{"formula": "amorphous indium gallium zinc oxide with an atomic ratio of In:Ga:Zn = 4:1:1", "case": "O atom (bonded to 3 In; 3.13 Å from the defect) at interstitial H (charge -1; as H on metal; nearest metals Ga at 1.6 Å, In at 2.8 Å, In at 3.1 Å, In at 3.3 Å and Ga at 3.3 Å)", "xc": "r²SCAN", "remark": "such values missed their lab check; a learned potential made the glass; usually not the lowest form at this charge; the sign means little, as η is near 1", "quadrupole coupling C_Q of ¹⁷O [MHz]": 5.26, "field-gradient asymmetry η": 0.90}
{"formula": "cobalt aluminide", "sg": "Pm-3m", "case": "(211) slab, 16.1 Å slab, with a stepped cut in a cell of 4.88 × 7.98 Å, for the Co atom 0.16 Å below the outermost atom", "xc": "r²SCAN", "Bader charge [e]": -1.72, "shortest Co-Al distance [Å]": 2.286}
{"formula": "reaction Ru(cod)(CO)3* → Ru(CO)3* + cod* on Ru(0001) precovered with 1.3 cod per nm²", "case": "1.59 nm² cell, cod: 1,5-cyclooctadiene", "xc": "rev-vdW-DF2", "remark": "this method missed its lab check on clean surfaces' barriers; an adsorbed state may be short-lived; only an estimate, as no saddle converged", "activation barrier from the adsorbed reactant [eV]": 2.88}
{"formula": "Al7BN8", "sg": "Cm", "case": "nickel in an interstitial position (Ni_i), an ordered alloy", "xc": "r²SCAN", "distance from the Ni atom to its nearest neighbour, N (charge +4) [Å]": 1.89, "distance from the Ni atom to its nearest neighbour, N (charge +2) [Å]": 1.82, "distance from the Ni atom to its nearest neighbour, B (charge +1) [Å]": 1.84, "distance from the Ni atom to its nearest neighbour, B (charge 0) [Å]": 1.79, "distance from the Ni atom to its nearest neighbour, B (charge -1) [Å]": 1.86, "distance from the Ni atom to its nearest neighbour, B (charge -2) [Å]": 1.92}
{"formula": "Si-Si bond cleavage in Si(SiH3)(OH)2-SiH3 (a cluster model of silicon) by F⁻ in aqueous solution", "case": "2 further explicit waters, etchant at 1 mol/L, associative path", "xc": "PBE0-D3(BJ)/SMD//B3LYP-D4", "remark": "this method missed its lab check", "Gibbs energy of the reactant complex relative to the separated reactants (25 °C) [kJ/mol]": -2.1, "Gibbs energy of the first transition state relative to the separated reactants (Si-F forms, 25 °C) [kJ/mol]": 36.2, "Gibbs energy of the first intermediate relative to the separated reactants (adduct, 25 °C) [kJ/mol]": 20.1, "Gibbs energy of the second transition state relative to the separated reactants (Si-Si breaks, 25 °C) [kJ/mol]": 32.4, "Gibbs energy of the second intermediate relative to the separated reactants (with the bond broken and a new group on the center, 25 °C) [kJ/mol]": 12.3, "Gibbs energy of the third transition state relative to the separated reactants (H transfer, 25 °C) [kJ/mol]": 11.1}
{"formula": "clean Rh(111)", "case": "band of the rock of CH3 bonded to O (2 modes per cell) at the reacting site before the step OMe* + H* → MeOH (earlier: MeOH dissociates at a bond to H), 1.0 nm² cell", "xc": "PBEsol", "remark": "such values missed their lab check in r2SCAN+rVV10", "harmonic wavenumber (intensity-weighted mean) [cm-1]": 1104}
{"formula": "gaseous TeCl(OtBu)", "case": "name: (tert-butoxo)chlorotellurium", "xc": "ωB97M-V//ωB97X-D3(BJ)", "Te 5p share of the extra electron's orbital in the relaxed anion [%]": 84, "Cl 3p share of the extra electron's orbital in the relaxed anion [%]": 9, "root-mean-square radius of the extra electron's orbital in the relaxed anion [Å]": 1.8}
{"formula": "aluminum and molybdenum co-doped HfO2, antipolar orthorhombic phase (Pbca), at 6.25% and 3.12% of cation sites, respectively", "case": "stress-free, one quasi-random Hf29Al2MoO64 cell", "xc": "r2SCAN+rVV10", "remark": "not checked against measurements", "shortest edge of the pseudocubic cell [Å]": 4.962, "middle edge of the pseudocubic cell [Å]": 5.030, "longest edge of the pseudocubic cell [Å]": 5.190}
{"formula": "a single Mg adatom on bare WC(0001), ending in W", "case": "unreacted with the surface", "xc": "PBEsol", "remark": "the same calculation in r2SCAN+rVV10 missed its lab check", "binding energy against the free atom (positive if bound) [eV]": 1.82}
{"formula": "one Si atom on free-standing pristine monolayer 1H-WS2", "xc": "RPBE-D3(0) on r2SCAN+rVV10 geometries", "remark": "r2SCAN+rVV10 missed the one such barrier measured; bonds of the sheet break open; the atom probably desorbs more easily than it passes; assumes that the spin changes freely; partly strain, at r2SCAN+rVV10's lattice constant", "barrier to pass through the sheet from where it lands [eV]": 3.52}
{"formula": "monoclinic hafnium oxide", "case": "carbon at the oxygen position paired with lanthanum at the hafnium position (CO–LaHf), on the O site with 4 Hf neighbours at a mean 2.20 Å, net spin 1 μB at charge -2 and 0 μB at charge -3, in a metastable form at charge -3", "xc": "HISS", "remark": "the pair isn't bound at some charges", "mass-weighted displacement ΔQ between the charge states (-2/-3) [amu^½ Å]": 2.83, "largest displacement of an atom between the charge states (-2/-3) [Å]": 0.11}
{"formula": "amorphous Si2N2O with NH2, OH and NH surface densities of 1.7, 3.4 and 3.4 nm⁻², respectively", "case": "etch step (*NH)(*O)Si(OH)2 + H2O(g) → (*NH)Si(OH)3 + *OH (H2O breaking the Si-O back bond; once the site has reacted with 1 H2O), at the Si that starts bonded to O at 1.62, O at 1.63, O at 1.66 and N at 1.71 Å, whose 1.66 Å bond breaks, 1.18 nm² cell", "xc": "transition-state theory on rev-vdW-DF2//r2SCAN+rVV10", "remark": "r2SCAN+rVV10 missed its lab check on barriers; its edge-sharing tetrahedra may be unusually reactive; one patch of a glass that a learned potential made; one site of one small amorphous model; the surface is metastable, as it has a lower form; this method's largest rise lies between other states", "log10 of the rate of crossing the barrier in s⁻¹ (from the gas at 1 Torr, per free site, 250 °C)": -10.0, "log10 of the rate of crossing the barrier in s⁻¹ (from the gas at 1 Torr, per free site, 600 °C)": -5.1, "log10 of the rate constant of crossing the barrier in s⁻¹ (from the adsorbed state, 25 °C)": -19.8, "log10 of the rate constant of crossing the barrier in s⁻¹ (from the adsorbed state, 250 °C)": -6.0, "log10 of the rate constant of crossing the barrier in s⁻¹ (from the adsorbed state, 600 °C)": 1.3}
{"formula": "the reaction Ir(CH2CH)(C2H4)* → Ir(C2H4)* + CH2CH* on Ir(100)", "xc": "RPBE//rev-vdW-DF2", "remark": "this method puts whole depositions too far uphill", "reaction energy (each species adsorbed separately) [eV]": -0.16}
{"formula": "gaseous carbon dioxide (CO2)", "case": "O atom (bonded to C; one of 2 alike), isolated molecule", "xc": "CCSD(T) with a fixed core hole on r2SCAN+rVV10 geometries", "core-level O 1s binding-energy shift (relative to O bonded to 2 H in gaseous H2O) [eV]": 1.45}
{"formula": "solid Mg(C13H19N2)2 (C13H19N2 has SMILES CC(C)N=c1cccccc1[N-]C(C)C)", "case": "molecular crystal, space group P21/c, 4 formula units per primitive cell", "xc": "PBE0-D4//rev-vdW-DF2", "remark": "the same calculation in rev-vdW-DF2 missed its lab check on differences between like compounds", "static sublimation energy (no vibrations) [kJ/mol]": 142.2, "sublimation enthalpy at 298 K (estimated as the static energy minus 2RT) [kJ/mol]": 137.2, "D4 dispersion part of the static sublimation energy [kJ/mol]": 165.6}
{"formula": "pentatitanium trisilicide", "sg": "P63/mcm", "case": "beryllium at the silicon position (BeSi), rich limits set by the pure elements or spontaneous vacancies, ignoring other compounds", "xc": "r²SCAN", "remark": "not checked against measurements", "solution energy (Ti-rich, Be from bulk Be) [eV]": -0.20, "solution energy (Si-rich, Be from bulk Be) [eV]": 1.98}
{"formula": "boron nitride", "sg": "F-43m", "case": "carbon at the nitrogen position paired with carbon at the nitrogen position (CN–CN), charge +1, spin 1/2, about C2v symmetry, nucleus: C with 3 B at 1.57 to 1.59 Å, part of the defect and with the most spin, mean of 2 alike", "xc": "HSE06", "isotropic ¹³C hyperfine coupling a [MHz]": 5.35, "axial ¹³C hyperfine coupling b (A∥ = a + 2b) [MHz]": 22.9, "net spin on the atom (in its Voronoi cell) [electrons]": 0.163, "net s spin on the atom (in its PAW sphere) [electrons]": 0.004, "net p spin on the atom (in its PAW sphere) [electrons]": 0.102}
{"formula": "α-quartz SiO2(0001) bearing 9.7 nm⁻² geminal silanols, OH-to-F exchanged at 6.3 nm⁻²", "case": "one impact of a neutral 25 eV Ar atom, incident along the normal, on a line that passes 0.42 Å from F at the top and 1.70 Å from H 0.1 Å below the top, slab at 0 K, depths below the host's highest atom, negative above it", "xc": "r2SCAN molecular dynamics", "remark": "one trajectory, not a mean", "distance from the projectile to its nearest atom (at 71.2 fs) [Å]": 2.24, "distance from the projectile to its nearest atom (at 111.7 fs) [Å]": 2.38, "distance from the projectile to its nearest atom (at 152.2 fs) [Å]": 2.08, "distance from the projectile to its nearest atom (at 233.2 fs) [Å]": 3.18, "distance from the projectile to its nearest atom (at 273.7 fs) [Å]": 3.52}
{"formula": "bare Mo(110)", "case": "band of the in-plane vibration of H bonded to three Mo (mixed with the up-and-down vibration of H bonded to three Mo; the higher in wavenumber of 2 such; one mode per cell) at the reacting site after the step Et* → CH2=CH2* + H* (earlier: Et is adsorbed alone), 1.1 nm² cell", "xc": "rev-vdW-DF2", "remark": "not checked against measurements; the product may have lower forms", "infrared intensity (per cell, field normal to the surface) [km/mol]": 0.3}
{"formula": "a shorted capacitor of tetragonal (P4mm) PbTiO3 (001) between Au(001) electrodes", "case": "17 cation planes thick, ending in PbO, fcc Au strained to fit the film, abrupt single-domain model", "xc": "TASK on r2SCAN+rVV10 geometries", "remark": "not checked against measurements; the electrode is strained by up to 5.7%", "out-of-plane electric field in the film (negative if it opposes the polarization) [MV/cm]": -4.3}
{"formula": "monoclinic ZrO2", "sg": "P21/c", "case": "Al on Zr's site next to interstitial F, charge -1, spin 1/2, about C1 symmetry, nucleus: O with 3 Zr at 2.05 to 2.11 Å, 4.6 Å from the atom with the most spin", "xc": "r2SCAN on HSE06 geometries", "remark": "this charge is never the stable one; in a test radical the isotropic part was over 25% off the all-electron value", "isotropic ¹⁷O hyperfine coupling a [MHz]": -6.07, "axial ¹⁷O hyperfine coupling b (A∥ = a + 2b) [MHz]": -3.83}
{"formula": "amorphous indium gallium zinc oxide with an atomic ratio of In:Ga:Zn = 3:2:1", "case": "O atom (bonded to 2 In and 2 Ga; 3.11 Å from the defect) at an O vacancy holding one H (charge -1; as H on metal; the missing O was bonded to 1 In, 1 Ga and 1 Zn; nearest metals Zn at 1.9 Å, Ga at 1.9 Å, In at 2.2 Å, Ga at 3.2 Å and In at 3.7 Å)", "xc": "r²SCAN", "remark": "not checked against measurements; a learned potential made the glass; metals trap two of the electrons, and in HSE06 such forms are almost never as stable as charge +1; without the cell's charged background, about 0.2 eV higher per unit of positive charge; with the core hole its sign may differ", "initial-state O 1s binding-energy shift (relative to its element's mean in the defect-free film) [eV]": 0.20, "initial-state O 1s binding-energy shift (relative to the same atom without the defect) [eV]": -0.17}
{"formula": "m-HfO2(010) between Pt(111) electrodes", "case": "Si on Hf's site (3.2 Å into the monoclinic HfO2(010) from the electrode's outer plane; nearest its centre are Si at 0.0 Å, O at 1.7 Å and O at 1.7 Å) in a stack", "xc": "PBEsol on r2SCAN geometries", "remark": "atoms' shifts narrowly missed their lab check; one small model of the interface; atoms move off their sites", "initial-state Hf 4f binding-energy shift caused by the defect (one atom 3.1 Å from the defect's centre) [eV]": 0.07, "initial-state Hf 4f binding-energy shift caused by the defect (one atom 3.3 Å from the defect's centre) [eV]": 0.44, "initial-state Pt 4f binding-energy shift caused by the defect (one atom 3.5 Å from the defect's centre, the lower in value of 2 sorts there) [eV]": -0.16, "initial-state Pt 4f binding-energy shift caused by the defect (one atom 3.5 Å from the defect's centre, the higher in value of 2 sorts there) [eV]": -0.01, "initial-state Hf 4f binding-energy shift caused by the defect (one atom 3.5 Å from the defect's centre) [eV]": 0.31, "initial-state O 1s binding-energy shift caused by the defect (one atom 3.5 Å from the defect's centre, the 3rd highest in value of 3 sorts there) [eV]": -0.27}
{"formula": "Zn7MgSe8", "sg": "F-43m", "case": "silicon at the magnesium position (SiMg), an ordered alloy", "xc": "r²SCAN", "remark": "this charge state isn't settled", "distance from the Si atom to its nearest neighbour, Se (charge +2) [Å]": 2.32, "displacement of the Si atom from the lattice site (charge +2) [Å]": 0.01, "distance from the Si atom to its nearest neighbour, Se (charge +1) [Å]": 2.42, "displacement of the Si atom from the lattice site (charge +1) [Å]": 0.13, "distance from the Si atom to its nearest neighbour, Se (charge 0) [Å]": 2.43, "displacement of the Si atom from the lattice site (charge 0) [Å]": 1.56}